DFT results

[r2SCAN meta-GGA] monoclinic SnGa₂Sc₂O₈ (C2/m): E_f = -2.6 eV atom⁻¹
[GAM] tetragonal V₄WTa₅ (P4/mmm): E_f = 0.0 eV atom⁻¹
[DFT (PBEsol)] CaPtP (Pmc21): E_f = -1.2 eV atom⁻¹
[HSE06 hybrid DFT] Y3Rh2Au (P4/mmm): E_f = -1.0 eV atom⁻¹